Simulation summary

NaIr2 (space group Fd-3m), at the lattice parameters of NaPt2 / HISS / D(E) averaged from about 0.2 eV below to about 0.2 eV above E_F: 0.447 states/eV per atom
MoPd4 (space group R-3m) / r2SCAN / D(E) averaged from about 0.2 eV below to about 0.2 eV above E_F: 1.238 states/eV per atom
orthorhombic copper germanium selenide, biaxially strained by -1% in the (001) plane / r2SCAN / D(E) averaged from about 0.2 eV below to about 0.2 eV above E_F: 0.118 states/eV per atom / strain energy: 1.057 meV/atom / mean in-plane normal stress in the tension-positive convention: -0.799 GPa
rock-salt scandium monoselenide (space group Fm-3m), biaxially strained by +1.5% in the (110) plane / LDA / D(E) averaged from about 0.2 eV below to about 0.2 eV above E_F: 0.574 states/eV per atom / Fermi-surface average of v_F: 6.776 10⁵ m/s / strain energy: 4.705 meV/atom / mean in-plane normal stress in the tension-positive convention: 2.532 GPa
HfNbC (space group Fmmm) / r2SCAN / D(E) averaged from about 0.2 eV below to about 0.2 eV above E_F: 0.456 states/eV per atom / intraband plasma frequency ω_p (isotropic average): 4.830 eV / ρ_0λ averaged over transport directions: 11.67 10⁻¹⁶ Ω m²
Zr3Pb (space group P6_3/mmc) / PBEsol / D(E) averaged from about 0.2 eV below to about 0.2 eV above E_F: 0.852 states/eV per atom
η-AuSn4 (space group Ccce), biaxially strained by -0.8% in the (001) plane / r2SCAN+D3(BJ) / D(E) averaged from about 0.2 eV below to about 0.2 eV above E_F: 0.392 states/eV per atom / strain energy: 1.227 meV/atom / mean in-plane normal stress in the tension-positive convention: -0.970 GPa
Ba2O5I (space group C2), at the lattice parameters of Sr2O5I / r2SCAN+D3(BJ)-ATM / D(E) averaged from about 0.2 eV below to about 0.2 eV above E_F: 0.494 states/eV per atom
Mg3Cu2In (space group P4/mmm), +1.5% biaxial strain in the (001) plane / r2SCAN / D(E) averaged from about 0.2 eV below to about 0.2 eV above E_F: 0.289 states/eV per atom
ScAl2Si2 (space group P-3m1) / HSE06 / D(E) averaged from about 0.2 eV below to about 0.2 eV above E_F: 0.275 states/eV per atom
Ca2Os2Ge2C (space group C2/m), +3.6% shear deformation between [010] and [001] / vdW-DF3-opt2 / D(E) averaged from about 0.2 eV below to about 0.2 eV above E_F: 0.351 states/eV per atom / strain energy: 3.977 meV/atom / shear component of the stress tensor: 1.966 GPa
AsTe2 (space group P-3m1) / rMS-RPBEl / D(E) averaged from about 0.2 eV below to about 0.2 eV above E_F: 0.602 states/eV per atom / Fermi-surface average of v_F: 10.12 10⁵ m/s